First-principles data

ZrAl2Ga (I4/mmm, #139)
functional: WC
mean density of states in a window of roughly ±0.2 eV centred on EF: 0.313 states/eV per atom
mean carrier speed at the Fermi energy: 6.650 10⁵ m/s